Simulation summary

Calculations on a surface Hf atom (bonded to 7 O and H; 2.0 Å below the adsorbate-free surface's top heavy atom) beside intact adsorbed SiH3(NMe2) on hydroxylated m-HfO$_2$($\bar{1}$11) with terminal and bridging OH coverages of 2.3 and 2.3 nm⁻² (coverage 0.76 per nm²) with HSE06 ΔSCF on r2SCAN+rVV10 geometries (remark: its lab check passed, but had no case like this; less sure for a transition metal in a compound) yield a core-level Hf 4f7/2 binding-energy shift (relative to the substrate's own line) of 0.11 eV.